At the r²SCAN level, an ultrathin sheet of Ni₂SbPS₆ (space group P31m) (1 layer) (remark: doubtful) shows a work function Φ of 5.70 eV. At the GGA-PBE level, a (001)-oriented FeAs₄ surface (space group C2/c) (8.9 Å film) (remark: doubtful) shows a work function Φ of 4.82 eV. At the GGA-PBEsol level, a (100)-oriented MnWAs surface (space group P4/nmm) (9.4 Å film) (remark: doubtful) shows a work function Φ of 4.82 eV. According to GGA-PBEsol, the (010) surface of VPtNi (space group Imm2) (3.7 Å film) has a work function Φ of 4.75 eV. At the r²SCAN+rVV10 level, the (110) surface of VN (space group F-43m) (7.7 Å film) shows a work function Φ of 4.50 eV. Experiment gives VN (Fm-3m) a work function of 3.56 eV. At the DFT-LDA level, a (110)-oriented NbTi₂N₃ surface (space group I4/mmm) (8.6 Å film) shows a work function Φ of 3.15 eV. According to PBE+D3(BJ), Cl substituting for S (next to 3 Sb) in a sheet of Bi2Sb2S3Te3 (1 in 6) has a work function Φ of 4.42 eV. At the r²SCAN level, a (001)-oriented monoclinic NiP₂ surface (space group C2/c) (14.5 Å film) shows a work function Φ of 5.10 eV. At the GGA-PBEsol level, a (0001) film of ReFe3 (about 10 Å thick ({0001} on the underlying hexagonal axes), with Ir for the outermost Fe) (remark: doubtful) shows a work function Φ of 5.44 eV. At the GGA-PBEsol level, a (001)-oriented Bi₂Ca surface (space group Cmcm) (9.1 Å film) shows a work function Φ of 3.61 eV. According to GGA-PBEsol, a (111)-oriented simple cubic Ge surface (9.2 Å film) has a work function Φ of 4.48 eV. Measurements on Ge (Fd-3m) find a work function of 4.8 eV (single crystal, (111) face, photoelectric). At the GGA-PBE level, a sheet of HfTeS2 (space group P21/m) (1 layer) shows a work function Φ of 4.72 eV. At the GGA-PBEsol level, a (110)-oriented rock-salt TiN surface (space group Fm3̄m) (7.5 Å film) shows a work function Φ of 2.98 eV. When TiN (Fm-3m) is measured, the work function is 3.74 eV (approximate value). At the rVV10 level, the (0001) surface of TaGe2 (space group P6222) (11.2 Å film) shows a work function Φ of 4.46 eV. According to GGA-PBE, a slab model of the (001) surface of TiSi₂ (about 7 Å thick, with Ni for the outermost Si) has a work function Φ of 3.87 eV. At the GGA-PBE level, a (101̄1)-oriented Pd₂Pt₃ surface (space group R3̄m) (4.8 Å film) shows a work function Φ of 5.47 eV. According to RPBE, a (110)-oriented Au₂MnBa surface (space group P4/mmm) (7.3 Å film) has a work function Φ of 2.38 eV. According to GGA-PBEsol, a (010)-oriented NiSi surface (space group Pmmn) (8.2 Å film) has a work function Φ of 4.94 eV. When NiSi (Pnma) is measured, the work function is 4.82 eV. According to GGA-PBE, a (100)-oriented CuZrSiAs surface (space group P4/nmm) (7.3 Å film) has a work function Φ of 4.52 eV. According to vdW-DF2, a (101)-oriented Ni₂B surface (space group I4/mcm) (6.4 Å film) has a work function Φ of 4.92 eV. At the PBE+rVV10L level, zirconium-site bismuth (Bi_Zr) in a sheet of ZrSe₂ (1 in 12) shows a work function Φ of 6.15 eV. According to r²SCAN, a (100)-oriented Al₂NiCo surface (space group P2₁) (9.1 Å film) has a work function Φ of 4.60 eV. According to GGA-PBEsol, the (001) surface of RuO2 (space group P42/mnm) (7.7 Å film) has a work function Φ of 4.37 eV. As measured, RuO2 (P42/mnm) has a work function of 4.9 eV. According to r²SCAN, a (100)-oriented Hf₆CN₅ surface (space group C2/m) (6.8 Å film) (remark: doubtful) has a work function Φ of 2.06 eV.